DFT results

## orthorhombic Al5Hf2Mg (space group Pbam, #55)
r2SCAN results
density: 6.20 g/cm³
energy above competing phases: 51 meV/atom
cohesive energy: 4.43 eV/atom
states at Fermi level: 0.31 per eV per atom

## (010) orthorhombic InIrZn surface (space group Pmmm, #47)
r2SCAN results
surface energy: 1.2 J/m²

## cubic IrPSr (space group P2_13, #198)
r2SCAN results
formation energy: -1.1 eV per atom

## MgZrGa2 (space group P4/mmm), (211) surface
r2SCAN results
work function: 3.7 eV

## Ag4Al3 (space group Immm), (110) surface
r2SCAN results
surface energy: 0.8 J/m²

## monoclinic ScSnTe3 (space group P2_1/m, #11)
r2SCAN results
shear modulus: 10 GPa
Young's modulus: 26 GPa

## tetragonal Cd2CuGaTe4 (space group I-42m, #121)
HSE06 with spin-orbit coupling where it matters, averaged at 300 K, over all directions results
mean hole mass in HSE06: 0.46 mₑ

## orthorhombic Cl2Yb (space group Pbca, #61)
r2SCAN results
magnetic moment: 0.0 μB per atom

## MgZr5N6 (space group C2/m), wavelength: 633, thickness: 10
r2SCAN, for the best-conducting or the mean polarisation results
energy of the lowest plasmon for the best-conducting or the mean polarisation: 2.73 eV

## SrSn3Se4 (space group R-3m)
HSE06 results
calculated band gap: 0.5 eV

## triclinic As7In24PdSe48 (space group P1, #1)
r2SCAN+rVV10 results
formation energy: -0.5 eV per atom

## orthorhombic As3RbSn3 (space group Pnma, #62)
r2SCAN+rVV10 results
volume: 30 Å³ per atom